First-principles data

compound  symmetry  system  theory  formation energy [eV per atom]
ScRuP  Pnma  -  r2SCAN  -1.23
orthorhombic Sn2MgO3  Pnma, orthorhombic  -  r2SCAN  -1.84
NaCl-type protactinium monocarbide  -  ISPIN = 1  r2SCAN  -0.57
SrPt2InGe  P4/nmm  -  r2SCAN  -0.86